Calculated properties

crystal	case	functional	remark	result
amorphous SiO₂ with 4.1 OH/nm²	reaction [C2H3O2]* + TiCl4 → Cl* + [C2H3O2]TiCl3 at a full inhibitor layer of acetic acid (bound by AcOH + OH* → C2H3O2* + H2O; 3.4 per nm²), less one molecule per cell,, 1.45 nm² surface unit cell, gas-phase pressure of 10 Pa	transition-state theory on optB88-vdW//r2SCAN+rVV10	not checked against measurements; an unconfirmed saddle; one patch of a glass that a learned potential made; the slab has a lower form; with estimated vibrations	log10 of net reaction events per site per second at 150 °C, disregarding competing reactions -5.7; log10 of net reaction events per site per second at 250 °C, disregarding competing reactions -4.6; log10 of net reaction events per site per second at 350 °C, disregarding competing reactions -3.8
β-Si₃N₄(0001) with surface group densities of 6.0 nm⁻² (OH) and 6.0 nm⁻² (NH)	reaction O-H* + SiMe3(NMe2) → O-SiMe3* + HNMe2 (SiMe3(NMe2) = (dimethylamino)trimethylsilane), 1.50 nm² surface unit cell, gas-phase pressure of 10 Pa	transition-state theory on HSE06-D3(BJ)//r2SCAN+rVV10	r2SCAN+rVV10 missed its lab check on sticking probabilities; a higher saddle may lie on the way; the saddle covers only part of the step; the slab has a lower form	log10 of net reaction events per site per second at 150 °C, disregarding competing reactions -0.4; log10 of net reaction events per site per second at 250 °C, disregarding competing reactions -0.9; log10 of net reaction events per site per second at 350 °C, disregarding competing reactions -1.2; log10 of net reaction events per site per second at 450 °C, disregarding competing reactions -1.4
amorphous Al₂O₃ with 7.2 OH/nm²	reaction O-H* + MoO2Cl2 → O-MoO2Cl* + HCl at a full inhibitor layer of butyl(dimethylamino)dimethylsilane (bound by SiMe2(nBu)(NMe2) + H* → SiC6H15* + C2H7N; 2.7 per nm²), 1.11 nm² surface unit cell, gas-phase pressure of 10 Pa	transition-state theory on optB88-vdW//r2SCAN+rVV10	not checked against measurements; one patch of a glass that a learned potential made; the slab has a lower form; with estimated vibrations	log10 of net reaction events per site per second at 250 °C, disregarding competing reactions -13.7; log10 of net reaction events per site per second at 400 °C, disregarding competing reactions -10.9; log10 of net reaction events per site per second at 550 °C, disregarding competing reactions -9.1
clean (0001) facet of Ru	reaction MoCl5 → MoCl4* + Cl* at a full inhibitor layer of butylphosphonic acid (bound by BuPO3H2 → PC4H10O3* + ½ H2; 5.7 per nm²), less one molecule per cell,, 1.57 nm² surface unit cell, gas-phase pressure of 10 Pa	transition-state theory on rev-vdW-DF2//r2SCAN+rVV10	not checked against measurements; each molecule is taken to wait as the bound ion; from a constrained structure, not a true saddle; includes a rearrangement of the surface; its electronic state is in doubt; other bonds change too; the adsorbed precursor is ionized, so this holds only at about one per cell; the inhibitors move aside, over an unknown barrier; the reference layer relaxed to a lower form; the top may be a constrained point on the way into the layer; with estimated vibrations	log10 of net reaction events per site per second at 250 °C, disregarding competing reactions -11.3; log10 of net reaction events per site per second at 400 °C, disregarding competing reactions -7.4; log10 of net reaction events per site per second at 550 °C, disregarding competing reactions -6.1
bare W(110)	reaction [C4H7O]* + Mo(PhEt)2 → [C4H7O]Mo(PhEt)* + PhEt (Mo(PhEt)2 = bis(ethylbenzene)molybdenum) at a full inhibitor layer of butanal (bound by butanal → C4H7O* + ½ H2; 4.0 per nm²), 1.48 nm² cell, gas at 10 Pa	transition-state theory on rev-vdW-DF2//r2SCAN+rVV10	not checked against measurements; a structure isn't fully relaxed; from a constrained structure, not a true saddle; the separated products may be too high; with estimated vibrations	log10 of net reaction events per site per second at 150 °C, disregarding competing reactions -18.0; log10 of net reaction events per site per second at 250 °C, disregarding competing reactions -15.2; log10 of net reaction events per site per second at 350 °C, disregarding competing reactions -13.2
clean (111) facet of Cu	reaction C2H5O* → C2H4O + H* at a full inhibitor layer of ethanol (bound by EtOH → C2H5O* + ½ H2; 4.7 per nm²), surface cell area 1.48 nm²	transition-state theory on rev-vdW-DF2//r2SCAN+rVV10	r2SCAN+rVV10 missed its lab check on layers' densities and losses	log10 of net reaction events per site per second at 150 °C, disregarding competing reactions 3.7; log10 of net reaction events per site per second at 250 °C, disregarding competing reactions 5.6; log10 of net reaction events per site per second at 350 °C, disregarding competing reactions 6.9; log10 of net reaction events per site per second at 450 °C, disregarding competing reactions 7.9
clean (110) facet of Mo	reaction MoOCl4 → MoOCl4* (between the inhibitors) at a full inhibitor layer of butanal (bound by butanal → C4H7O* + ½ H2; 5.9 per nm²), less one molecule per cell,, 1.54 nm² surface unit cell, gas-phase pressure of 10 Pa	transition-state theory on r2SCAN+rVV10	not checked against measurements; from a constrained structure, not a true saddle; other bonds change too; the adsorbed precursor is ionized, so this holds only at about one per cell; the product can fall back, so it assumes a further step that takes 1 s; the top may be a constrained point on the way into the layer; with estimated vibrations	log10 of net reaction events per site per second at 250 °C, disregarding competing reactions 4.2; log10 of net reaction events per site per second at 400 °C, disregarding competing reactions 4.1; log10 of net reaction events per site per second at 550 °C, disregarding competing reactions 2.7
AlN(0001) fully covered by NH₂ and NH₃ in a 3:1 ratio, one per top Al site	reaction N-H* + HfCp(OMe)3 → N-Hf(C5H5)(OMe)2* + MeOH (HfCp(OMe)3 = (cyclopentadienyl)trimethoxohafnium), 1.00 nm² surface unit cell, gas-phase pressure of 10 Pa	transition-state theory on rev-vdW-DF2//r2SCAN+rVV10	this method missed its lab check on sticking probabilities; a lower path may exist; the polar slab has an unscreened field	log10 of net reaction events per site per second at 150 °C, disregarding competing reactions -14.5; log10 of net reaction events per site per second at 250 °C, disregarding competing reactions -12.8; log10 of net reaction events per site per second at 350 °C, disregarding competing reactions -11.6; log10 of net reaction events per site per second at 450 °C, disregarding competing reactions -10.7
amorphous HfO₂ with 6.7 OH/nm²	reaction [C2H5S]* + Hf(NMe2)4 → NMe2* + [C2H5S]Hf(NMe2)3 (Hf(NMe2)4 = tetrakis(dimethylamido)hafnium) at a full inhibitor layer of ethanethiol (bound by EtSH + OH* → C2H5S* + H2O; 3.3 per nm²), less one molecule per cell,, 1.19 nm² surface unit cell, gas-phase pressure of 10 Pa	transition-state theory on ωB97M-V//r2SCAN+rVV10	not checked against measurements; an unconfirmed saddle; in the adsorbed product the ligand only bridges to the surface; one patch of a glass that a learned potential made; the separated products may be too high; with estimated vibrations	log10 of net reaction events per site per second at 150 °C, disregarding competing reactions -1.8; log10 of net reaction events per site per second at 250 °C, disregarding competing reactions -2.8; log10 of net reaction events per site per second at 350 °C, disregarding competing reactions -3.5
hydroxylated m-ZrO₂(1̄11) slab carrying 4.5 bridging OH per nm²	reaction [C4H8O]H* + Ru(EtCp)2 → [C4H8O]Ru(EtCp)* + EtCpH (Ru(EtCp)2 = bis(ethylcyclopentadienyl)ruthenium) at a full inhibitor layer of butanal (bound by butanal + H* → C4H9O*; 3.0 per nm²), less one molecule per cell,, 1.33 nm² surface unit cell, gas-phase pressure of 10 Pa	transition-state theory on optB88-vdW//r2SCAN+rVV10	not checked against measurements; an unconfirmed saddle; the separated products may be too high; with estimated vibrations	log10 of net reaction events per site per second at 150 °C, disregarding competing reactions -18.0; log10 of net reaction events per site per second at 250 °C, disregarding competing reactions -14.3; log10 of net reaction events per site per second at 350 °C, disregarding competing reactions -12.3
clean TiN(100) surface	reaction [C5H7O2]* + Ru(tmm)(CO)3 → [C5H7O2]Ru(tmm)(CO)2* + CO (Ru(tmm)(CO)3 = tricarbonyl(trimethylenemethane)ruthenium) at a full inhibitor layer of acetylacetone (enol) (bound by Hacac → C5H7O2* + ½ H2; 3.4 per nm²), less one molecule per cell,, 1.78 nm² surface unit cell, gas-phase pressure of 10 Pa	transition-state theory on rev-vdW-DF2//r2SCAN+rVV10	not checked against measurements; a structure isn't fully relaxed; from a constrained structure, not a true saddle; its electronic state is in doubt; the final products' energy is unknown; with estimated vibrations	log10 of net reaction events per site per second at 150 °C, disregarding competing reactions -30.7; log10 of net reaction events per site per second at 250 °C, disregarding competing reactions -25.3; log10 of net reaction events per site per second at 350 °C, disregarding competing reactions -21.7